r²SCAN run on CuFeO2 (Pna21, orthorhombic) finished: D_calc = 5.44 g cm⁻³, decomposition energy ΔE_d (compound minus competing phases) = 97 meV atom⁻¹, cohesive energy per atom = 4.71 eV per atom [measured: CuFeO2 (delafossite, R-3m): density 5.52 g/cm³ (synthetic)]
GGA-PBE run on KCuS (Pnma) finished: total magnetic moment per atom = 0.00 μB per atom
r²SCAN run on AgTcO(PO4) (Pna21) finished: total magnetic moment per atom = 0.38 μB per atom
r²SCAN run on RhNbO4 (I41md) finished: computed smallest valence-to-conduction band separation at the same k-point = 1.23 eV